When CuFe3O6 [R-3, rhombohedral] is calculated with r2SCAN, the maximum magnetic moment on an individual atom is 3.69 μB, the μ_0M_s is 0.36 T and the magnetic energy difference ΔE = E_other − EFM (lowest-energy other order) is -193 meV per magnetic atom.
When RbYTe2 [P-3m1, trigonal] is calculated with HSE06, the computed bandgap energy is 2.06 eV.